DFT results

Task: estimate the HSE06 hybrid DFT result for a Mn(Ga) center in GaP (charge 0, spin 2, about C3v symmetry, nucleus: P with 4 Ga at 2.35 to 2.36 Å, 5.95 Å from the atom with the most spin, mean of 6 alike) (remark: the isotropic part lacks core polarization).
Answer: ³¹P principal hyperfine coupling constant (smallest in magnitude) 4.10 MHz, intermediate-magnitude principal value of the ³¹P hyperfine tensor 4.38 MHz and strongest principal phosphorus-31 hyperfine coupling 5.75 MHz